First-principles data

When CdHg3SeS3 (R3m) is calculated with PBEsol+D3(BJ) (remark: doubtful: it includes the strain energy of another functional's geometry), the alloy formation enthalpy from the P-43m parent compounds CdHg3Se4 and CdHg3S4 is 3.524 meV atom⁻¹.